Simulation summary

We ran r²SCAN+rVV10 on AlCa$_{2}$GaSi$_{2}$ (space group #187) and found that its volume is 21.6 Å³/atom.